Calculated properties

compound; symmetry; case; theory; remark; electronic density of states near the Fermi level (within about 0.4 eV) [states/eV per atom]
CrB4 (chromium boride); Immm; substitutional vanadium impurity at the Cr site, dopant: V, 16.7%; DFT-PBEsol; -; 0.169
Ni6In2BiSb; Pmm2; -; DFT-r2SCAN; -; 0.551
TiPtSe4; P-3m1; Sb substituting for Ti, 1 in 4; rev-vdW-DF2; -; 0.248
TaC (tantalum carbide); Immm; -; PW91; -; 0.313
ordered Ta0.125Nb0.875N; Pmm2; -; DFT-PBE; -; 0.201
β-Sn; I41/amd; -; DFT-PBE; -; 0.515
ZrMoS4 (zirconium molybdenum sulfide); P-6m2; -; DFT (LDA); -; 0.195
Al-Cu compound AlCu; P4/mmm; neutral vacant Cu site, +1.5% biaxial strain in the (001) plane, 32-atom supercell; WC; -; 0.300
ordered Hf0.6Zr0.4N; C2/m; neutral vacant Hf site (site 2 of 2), simulation box of 30 atoms; DFT-r2SCAN; -; 0.231
Nb2AsP; Imm2; Te substituting for P, 1 in 9; r2SCAN+SOC; doubtful: the average over energy may be far from the value at the Fermi level itself, and can even change the other way; 0.259
NbS2 (niobium sulfide); P63/mmc; substitutional Ta impurity at the Nb site, substituted fraction x = 1/8; GFN1-xTB (tight binding); doubtful: the cells may differ in a second way, such as a distortion that only some of them made, so their differences needn't come from the stated change; 0.928
HfNbCN; R3m; substitutional B impurity at the C site, 1-in-7 doping, with +1.5% equibiaxial strain parallel to (0001); DFT-PBEsol; -; 0.326